Simulation summary

Crystal  Space group  Method  Formation energy [eV per atom]
MgZr4N6  P-1  DFT (r2SCAN)  -1.71